DFT results

strontium silver oxide (Sr5AgO6) [C2/m, monoclinic], neutral O vacancy (VO) (site 1 of 2), 36-atom cell, from the pure elements / DFT-r2SCAN / defect formation enthalpy ΔH_f: 2.2 eV
Sc-Pt-Al compound ScPt6Al [P4/mmm, tetragonal], neutral Pt-on-Al antisite (PtAl), 32-atom cell, from the pure elements / DFT-HSE06 (remark: doubtful: it includes the strain energy of another functional's geometry) / defect formation enthalpy ΔH_f: 4.0 eV
barium palladium silver antimonide (Ba2Pd3AgSb4) [P-4m2, tetragonal], neutral B in an interstitial position (B_i), 30-atom cell, from the pure elements / DFT-r2SCAN / defect formation enthalpy ΔH_f: 1.7 eV
ordered Cd0.625Zn0.375S [P3m1, trigonal], neutral Cd vacancy (VCd) (site 4 of 5), 48-atom cell, from the pure elements / PET-OMAD-S (machine-learned potential) / defect formation enthalpy ΔH_f: 3.5 eV